Simulation summary

formula & space group & functional & result \\
\hline
Cu$_{2}$HfTe$_{2}$S & C2/m & r2SCAN & mean Bader charge (Cu) 0.19 e; mean Bader charge (Hf) 1.92 e; mean Bader charge (Te) -0.62 e; mean Bader charge (S) -1.07 e \\
Na$_{2}$CeSnBr$_{8}$ & P2/m & r2SCAN+rVV10 & mean Bader charge (Na) 0.87 e; mean Bader charge (Ce) 2.02 e; mean Bader charge (Sn) 1.38 e; mean Bader charge (Br) -0.64 e \\
Sr2BiScO6 & R-3 & r2SCAN & mean Bader charge (Sr) 1.63 e; mean Bader charge (Bi) 2.62 e; mean Bader charge (Sc) 2.10 e; mean Bader charge (O) -1.33 e \\
TlAg$_{3}$MnSe$_{4}$ & P-43m & r2SCAN+rVV10 & mean Bader charge (Tl) 0.63 e; mean Bader charge (Ag) 0.31 e; mean Bader charge (Mn) 1.05 e; mean Bader charge (Se) -0.66 e \\
Ba$_{6}$Se$_{3}$SCl$_{2}$ & C2/m & r2SCAN+rVV10 & mean Bader charge (Ba) 1.33 e; mean Bader charge (Se) -1.52 e; mean Bader charge (S) -1.57 e; mean Bader charge (Cl) -0.93 e \\
C$_{2}$H$_{5}$N$_{4}$O$_{3}$PZn & C2/c & r2SCAN+rVV10 & mean Bader charge (Zn) 1.40 e; mean Bader charge (C) 1.82 e; mean Bader charge (P) 3.67 e; mean Bader charge (O) -1.52 e; mean Bader charge (N) -1.38 e; mean Bader charge (H) 0.27 e \\
Sc$_{3}$Pd$_{2}$PtGa$_{3}$ & P-62m & r2SCAN & mean Bader charge (Sc) 1.61 e; mean Bader charge (Pd) -1.52 e; mean Bader charge (Pt) -1.56 e; mean Bader charge (Ga) -0.08 e \\
C$_{16}$H$_{12}$N$_{8}$Zn & C2/c & r2SCAN+rVV10 & mean Bader charge (Zn) 1.38 e; mean Bader charge (C) 0.57 e; mean Bader charge (N) -1.42 e; mean Bader charge (H) 0.07 e \\
Fr$_{2}$PdS$_{2}$ & Immm & r2SCAN+rVV10 & mean Bader charge (Fr) 0.78 e; mean Bader charge (Pd) 0.22 e; mean Bader charge (S) -0.89 e \\
FeCo3 & P2/m & r2SCAN & mean Bader charge (Fe) 0.23 e; mean Bader charge (Co) -0.08 e \\
ScNiAs & P63mc & r2SCAN & mean Bader charge (Sc) 1.56 e; mean Bader charge (Ni) -0.44 e; mean Bader charge (As) -1.12 e \\
ScMgIr & I4mm & r2SCAN & mean Bader charge (Sc) 1.45 e; mean Bader charge (Mg) 1.34 e; mean Bader charge (Ir) -2.79 e \\
Sr3MoO6 & P21/c & r2SCAN & mean Bader charge (Sr) 1.61 e; mean Bader charge (Mo) 2.89 e; mean Bader charge (O) -1.29 e \\
C$_{19}$H$_{14}$IN & P-1 & r2SCAN+rVV10 & mean Bader charge (C) 0.03 e; mean Bader charge (H) 0.05 e; mean Bader charge (N) -1.37 e; mean Bader charge (I) 0.10 e \\
V$_{2}$WMn & P4/mmm & r2SCAN & mean Bader charge (V) 0.67 e; mean Bader charge (W) -0.87 e; mean Bader charge (Mn) -0.46 e \\
Y$_{3}$Mg$_{3}$PdCuAg & P-6 & r2SCAN & mean Bader charge (Y) 1.54 e; mean Bader charge (Mg) 1.24 e; mean Bader charge (Pd) -2.91 e; mean Bader charge (Cu) -3.07 e; mean Bader charge (Ag) -2.38 e \\
Ba$_{2}$Ta$_{2}$O$_{7}$ & Cmcm & r2SCAN & mean Bader charge (Ba) 1.62 e; mean Bader charge (Ta) 2.96 e; mean Bader charge (O) -1.31 e \\
Ta$_{2}$ZnGa$_{2}$Al$_{3}$ & P-4m2 & r2SCAN & mean Bader charge (Ta) -0.28 e; mean Bader charge (Zn) -0.33 e; mean Bader charge (Ga) -0.72 e; mean Bader charge (Al) 0.78 e \\
NbVCAs & P-3m1 & r2SCAN & mean Bader charge (Nb) 1.48 e; mean Bader charge (V) 1.35 e; mean Bader charge (C) -1.81 e; mean Bader charge (As) -1.02 e \\
B2 ErAu & - & r2SCAN & mean Bader charge (Er) 1.65 e; mean Bader charge (Au) -1.65 e \\
Nb$_{3}$VMo & C2/m & r2SCAN & mean Bader charge (Nb) 0.18 e; mean Bader charge (V) 0.27 e; mean Bader charge (Mo) -0.80 e \\
Pu$_{2}$Ir$_{5}$B$_{4}$ & Fmmm & r2SCAN & mean Bader charge (Pu) 1.48 e; mean Bader charge (Ir) -0.64 e; mean Bader charge (B) 0.06 e \\
Sn$_{4}$GeTe$_{5}$ & I4 & r2SCAN+rVV10 & mean Bader charge (Sn) 0.68 e; mean Bader charge (Ge) 0.43 e; mean Bader charge (Te) -0.63 e \\
C10H10Fe2O6Se2Sn & P-1 & r2SCAN+rVV10 & mean Bader charge (Fe) 0.72 e; mean Bader charge (Sn) 1.62 e; mean Bader charge (H) 0.05 e; mean Bader charge (C) 0.38 e; mean Bader charge (O) -1.20 e; mean Bader charge (Se) -0.07 e \\
BaCaVO(PO$_{4}$)$_{2}$ & P2$_{1}$/c & r2SCAN+U & mean Bader charge (Ba) 1.73 e; mean Bader charge (Ca) 1.65 e; mean Bader charge (V) 2.18 e; mean Bader charge (P) 3.86 e; mean Bader charge (O) -1.48 e \\
SrZrN$_{2}$ & R-3m & r2SCAN & mean Bader charge (Sr) 1.41 e; mean Bader charge (Zr) 2.32 e; mean Bader charge (N) -1.86 e \\
Hg2SnCl6 & C2/c & r2SCAN+rVV10 & mean Bader charge (Hg) 0.87 e; mean Bader charge (Sn) 1.33 e; mean Bader charge (Cl) -0.51 e \\
SnBr$_{4}$·5H$_{2}$O & C2/c & r2SCAN+rVV10 & mean Bader charge (Sn) 2.07 e; mean Bader charge (O) -1.26 e; mean Bader charge (H) 0.64 e; mean Bader charge (Br) -0.54 e \\
Li2Pb5Cl12 & C2/m & r2SCAN+rVV10 & mean Bader charge (Li) 0.91 e; mean Bader charge (Pb) 1.36 e; mean Bader charge (Cl) -0.72 e \\
Sr$_{5}$As$_{2}$OSe & Cmc2$_{1}$ & r2SCAN+rVV10 & mean Bader charge (Sr) 1.43 e; mean Bader charge (As) -2.05 e; mean Bader charge (O) -1.52 e; mean Bader charge (Se) -1.52 e \\
BaAu$_{2}$Ga & Pmmn & r2SCAN & mean Bader charge (Ba) 1.34 e; mean Bader charge (Au) -0.82 e; mean Bader charge (Ga) 0.29 e \\
ZrNiRhZn & I-4m2 & r2SCAN & mean Bader charge (Zr) 1.62 e; mean Bader charge (Ni) -0.55 e; mean Bader charge (Rh) -1.12 e; mean Bader charge (Zn) 0.04 e \\